1. decomposition of surface-bound Al(CH₃)Cl₂ to surface-bound AlCl₂ and CH₃ on aluminum-terminated Al₃Ti(110): rev-vdW-DF2 breaking Al-C bond distance at the TS 2.65 Å, magnitude of the TS imaginary frequency with the slab atoms held fixed 67 cm^-1, net Bader charge of the adsorbate at the transition state -1.33 e, ΔE_ZPE‡ for the forward reaction -0.01 eV
2. reaction AlH(Cp)* → AlH* + (Cp)* on Al-terminated RuAl(100): rev-vdW-DF2 (remark: DFT didn't follow the whole path) breaking Al-C bond distance at the TS 2.52 Å, magnitude of the TS imaginary frequency with the slab atoms held fixed 68 cm^-1, net Bader charge of the adsorbate at the transition state -0.97 e, ΔE_ZPE‡ for the forward reaction -0.06 eV
3. the reaction Al(C2H5)3* → Al(C2H5)2* + C2H5* on Al/Ni-terminated NiAl(110) precovered with 5.3 C2H5 per nm², 0.94 nm² cell: rev-vdW-DF2 (remark: counts from the reactant's rearranged layer; the top may be too high, as its layer is in a higher form than the reactant's) breaking Al-C bond distance at the TS 2.61 Å, magnitude of the TS imaginary frequency with the slab atoms held fixed 88 cm^-1, net Bader charge of the adsorbate at the transition state -0.12 e, ΔE_ZPE‡ for the forward reaction 0.05 eV
4. decomposition of surface-bound Al(C₂H₅)₂(CH₃) to surface-bound Al(C₂H₅)(CH₃) and C₂H₅ on aluminum-terminated Al₃Ta(110): rev-vdW-DF2 breaking Al-C bond distance at the TS 3.40 Å, magnitude of the TS imaginary frequency with the slab atoms held fixed 45 cm^-1, net Bader charge of the adsorbate at the transition state -0.83 e, ΔE_ZPE‡ for the forward reaction -0.03 eV